CaH2 in Fm-3m, no. 225, under biaxial strain of +1% in the (001) plane by PBEsol -> energy relative to the unstrained cell 0.685 meV/atom, mean in-plane stress, positive in tension 1.040 GPa